Simulation summary

PBEsol run on rutile-type TiO2, (001) film at +3% biaxial strain, space group I-4, the ideal rutile cell's axes a ≤ b (remark: not checked against measurements) finished: lattice constant a = 4.731 Å, lattice constant b = 4.731 Å, lattice constant c = 2.899 Å, volume per formula unit = 32.44 Å³
PBEsol run on boron-doped wurtzite GaN (16.7% of cation sites), stress-free, one quasi-random Ga40B8N48 cell (remark: not checked against measurements) finished: lattice constant a = 3.074 Å, lattice constant c = 5.044 Å
PBEsol run on polar orthorhombic (Pca21) ZrO2 with Mg on 3.12% of the cation sites and compensating vacancies on 1.56% of the O sites, (001) film at +2% biaxial strain, one quasi-random Zr31MgO63 cell (remark: not checked against measurements) finished: lattice constant a = 5.353 Å, lattice constant b = 5.150 Å, lattice constant c = 5.022 Å
r²SCAN run on zinc blende GaN in which O replaces 6.25% of the anions and 2.08% of the cation sites are vacant for charge compensation, stress-free, Ga47N45O3 cell (remark: not checked against measurements) finished: lattice constant a = 4.497 Å
PBEsol run on rutile-type TiO2, (111) film strained 25% of the way to the lattice of SnO2, space group C2, the ideal rutile cell's axes a ≤ b (remark: not checked against measurements; its symmetry isn't settled) finished: lattice constant a = 4.632 Å, lattice constant b = 4.632 Å, lattice constant c = 2.942 Å, volume per formula unit = 31.55 Å³, largest deviation of a cell angle from 90° = 0.9 degrees
r2SCAN+rVV10 run on polar orthorhombic (Pca21) ZrO2 with Sn on 3.12% of the cation sites and uncompensated vacancies on 1.56% of the O sites, stress-free, one quasi-random Zr31SnO63 cell (remark: not checked against measurements) finished: lattice constant a = 5.282 Å, lattice constant b = 5.052 Å, lattice constant c = 5.092 Å
LDA run on Ca-Hf co-doped h-BN-like AlN (16.7% Ca, 16.7% Hf of cation sites), constrained to be planar, stress-free, one quasi-random Al32Ca8Hf8N48 cell (remark: not checked against measurements) finished: lattice constant a = 3.457 Å, lattice constant c = 4.335 Å
LDA run on a (100) superlattice of rutile TiO2 and ZrO2, 1 and 1 cation planes in turn, stress-free, space group Cmc21, the ideal rutile cell's axes (remark: not checked against measurements) finished: lattice constant a = 4.681 Å, lattice constant b = 4.681 Å, lattice constant c = 3.119 Å, volume per formula unit = 34.16 Å³, largest deviation of a cell angle from 90° = 1.4 degrees